First-principles data

TiNbMo6 (space group Amm2, orthorhombic), neutral Mo monovacancy (site 1 of 4), 32-atom host supercell, chemical potentials taken from the elemental phases
functional: DFT-HSE06
remark: doubtful: it includes the strain energy of another functional's geometry
E_form: 5.00 eV

LaPO4 (space group P21/c), neutral H interstitial, 24-atom cell
functional: r2SCAN+rVV10
total magnetization of the cell: 1 μ_B
largest atomic spin magnetic moment: 0.086 μ_B

YScN2 (space group Cmmm), O substituting for N (site 4 of 4), 1 in 24
functional: DFT-HSE06
remark: doubtful: it includes the strain energy of another functional's geometry
energy of substitution: -3.15 eV

ZrTiPt2Si2 (space group P-4m2, tetragonal), Ge atom occupying a Si lattice site (site 2 of 2), substitution level 1/8
functional: DD-r2SCANH
computed largest E_g near the Fermi energy: 1.561 eV
computed highest occupied to lowest unoccupied eigenvalue gap: 1.561 eV

Hf4Se5S3 (space group Pm, monoclinic)
functional: PET-OMat-S+D3(BJ) (machine-learned potential)
bulk modulus: 38 GPa

Ru4Ni3 (space group C2/m), (001) surface, 15.2 Å film
functional: DFT-HSE06
work function φ: 4.77 eV

FeIr2Rh (space group I-4m2), (100) surface, 5.6 Å film
functional: DFT-PBEsol
N(E) within ~0.2 eV of E_F: 1.498 states/eV per atom
electron spin polarization in an energy window around E_F: -7.94 %
largest atomic spin magnetic moment: 3.008 μ_B

ScCuSe2(100) slab (space group C2/m, monoclinic), slab thickness = 12.5 Å
functional: DFT-r2SCAN
computed E_g^dir: 0.896 eV